Simulation summary

| crystal | symmetry | method | interband ε2 at 0.5 eV | interband ε2 at 0.75 eV | interband ε2 at 1 eV | interband ε2 at 1.25 eV | interband ε2 at 1.5 eV | interband ε2 at 2 eV |
|---|---|---|---|---|---|---|---|---|
| Ni₃RhSi₂ | Pmc2₁ | r²SCAN | 34 | 34 | 34 | 30 | 28 | 19 |